YAG (Y3Al5O12) [Ia-3d], Pd in an interstitial position (Pd_i)
functional: DFT (r2SCAN)
Bader charge of the Pd atom in charge state +4: 1.34 e
Bader charge of the Pd atom in charge state +3: 1.09 e
Bader charge of the Pd atom in charge state +2: 0.75 e
Bader charge of the Pd atom in charge state +1: 0.34 e
Bader charge of the Pd atom in charge state 0: -0.19 e

SiHCl2 adsorbed on F-precovered (11.7 nm⁻²) Si-terminated NbSi2(10-12), A = 1.53 nm²
functional: r2SCAN+rVV10//rev-vdW-DF2
remark: the same calculation in rev-vdW-DF2 missed its lab check on clean surfaces; the surface itself rearranges; the layer has a lower arrangement that the search missed; may include a further rebuilding of the surface
reaction energy to form it from the gases HCl, SiH4 and H2: -2.62 eV

CdTe, Sb atom occupying a Cd lattice site (Sb_Cd)
functional: r2SCAN+rVV10
unpaired electron count at charge +2: 1
unpaired electron count at charge +1: 0.0
unpaired electron count at charge 0: 1
Sb local moment for q = +2 (PAW sphere): 0.06 μB

Si(110), with one F on each top Si atom, etch step F2(g) → F (on a further Si) + F (on the site's neighbour Si), with the surface's Si-Si parted (the first reaction of F2 near the Si-Si chain bond of (*Si)(*SiF)2SiF), 1.25 nm² cell
functional: r2SCAN+rVV10
remark: this method missed its lab check on barriers; a lower path may exist; another bond may react more easily
ΔE‡ relative to the adsorbed reactants: 0.15 eV
transition-state energy relative to the separated reactants: -0.01 eV
reverse barrier height: 7.05 eV
overall Ea (max. rise from any state to a later state): 0.15 eV